Computed values

With HSE06+D3(BJ), we obtain for Hf₂SeSTe₂ [#12] (remark: doubtful: it includes the strain energy of another functional's geometry) an energy of mixing from HfSTe and HfSeTe in the P2/m structure of 3.418 meV/atom.